Simulation summary

When an atomically thin sheet of yttrium oxyiodide (P4/nmm) (1 layer) is calculated with PBE+D3(BJ), the electron affinity is 2.71 eV.